compound  space group  system  experiment  method  remark  result
PtSTe  Pm  P_Te defect (site 1 of 4), 1 in 8  -  rev-vdW-DF2  -  D(E) averaged from about 0.4 eV below to about 0.4 eV above EF 0.289 states/eV per atom
MgAu₂F₈  P2₁/c  Ag_Mg defect, 1 in 4  -  HSE06 hybrid DFT  -  theoretical E_gap (HOMO-LUMO) 2.234 eV; total magnetic moment per cell 1 μ_B; maximum site-projected spin moment 0.663 μ_B
GeAs₂Te₄  R3̄m  Ir_Ge defect, 1 in 4  -  MGGAC  -  theoretical widest gap in the density of states around EF 0.309 eV; theoretical E_gap (HOMO-LUMO) 0.000 eV
YAgCuIn  F4̄3m  -  -  GGA-PBEsol  -  frequency of the lowest Γ-point optical mode (negative values denote imaginary frequencies) 96.17 1/cm
delafossite AgInO₂  R3̄m  -  band gap 2.0 eV  PBEsol0  -  theoretical widest gap in the density of states around EF 2.251 eV; theoretical E_gap (HOMO-LUMO) 2.251 eV
La4GeSb  -  (001) film, about 9 Å thick (on the ordered crystal's own axes), with As for the outermost Sb  -  GGA-PBEsol  -  D(E) averaged from about 0.2 eV below to about 0.2 eV above EF 1.612 states/eV per atom
AuAg4Al  Cmmm  (010) surface, 12.5 Å film  -  GGA-PBEsol  -  surface energy 1.2 J m-2
HgGeSe  Pmn21  (110) surface, 9.9 Å film  -  r2SCAN meta-GGA  -  electron affinity (EA) 4.3 eV
NbW₃Ni₄Ge₄  Pm  -  -  WC  -  D(E) averaged from about 0.4 eV below to about 0.4 eV above EF 0.475 states/eV per atom
La₆IrRhO₁₄  C2/m  -  -  HSE06 hybrid DFT  doubtful  E_mix (ref. La₃IrO₇ and La₃RhO₇, both Cmcm) -14.71 meV/atom
ordered Sn₀.₁Ge₀.₉  I4̄m2  -  -  r2SCAN-L  -  D(E) averaged from about 0.4 eV below to about 0.4 eV above EF 0.039 states/eV per atom
La2Cu4As3P  Amm2  -  -  MACE-MPA-0 (machine-learned potential)  -  heat of formation -0.7 eV atom⁻¹
Ba3SnN  P63/mmc  -  -  r2SCAN-L  doubtful: it includes the strain energy of another functional's geometry  heat of formation -0.7 eV atom⁻¹
TiTaMo₃(010) slab  Fmm2  9.1 Å film  -  vdW-DF  -  work function Φ 4.1 eV
Zr4IrGa  I422  neutral Zr vacancy, 24-atom cell, from the pure elements  -  r2SCAN meta-GGA  -  defect formation energy 3.2 eV
BaMg₂Au  -  (001)-cut slab, about 13 Å thick (on the ordered crystal's own axes), with In for the outermost Mg  -  GGA-PBEsol  -  mean nearest-neighbour distance 2.917 angstrom; vertical height h between the lowest and highest atoms 11.15 angstrom; dNN between a substituted site and the rest of the film 2.828 angstrom
CrPt₅(010) slab  Cmmm  5.8 Å film  -  r2SCAN meta-GGA  -  surface energy 1.8 J m-2
Ni₅AuAgIn₅  Cm  Cu_Ni defect (site 1 of 3), 1 in 15  -  HSE06 hybrid DFT  -  D(E) averaged from about 0.4 eV below to about 0.4 eV above EF 0.341 states/eV per atom
Ta₂PdS₆  C2/m  vanadium incorporated on the tantalum sublattice, 25% V  -  r2SCAN+SOC  -  D(E) averaged from about 0.4 eV below to about 0.4 eV above EF 0.142 states/eV per atom
Pt2NiCu9  P-3m1  -  -  r2SCAN+rVV10  -  D(E) averaged from about 0.4 eV below to about 0.4 eV above EF 0.547 states/eV per atom
SrAuAg(110) slab  Pnma  7.9 Å film  -  SG4  -  D(E) averaged from about 0.2 eV below to about 0.2 eV above EF 0.444 states/eV per atom
Sc₂IrNi₃  R3̄m  -  -  GGA-PBEsol  -  bulk modulus K 180 GPa
Mg₃Cd₂ZnTe₆  P4̄m2  V_Cd[0] defect, 48-atom cell, from the pure elements  -  MACE-MPA-0+D3(BJ) (machine-learned potential)  -  defect formation energy 1.6 eV
ZrNi₄P₂  P4₂/mnm  V_Zr[0] defect, 28-atom cell  -  GGA-PBEsol  -  D(E) averaged from about 0.4 eV below to about 0.4 eV above EF 0.682 states/eV per atom